With PBEsol, we obtain for zinc-blende magnesium selenide (space group No. 216) an E − E$_{rocksalt}$ of 50.15 meV atom⁻¹.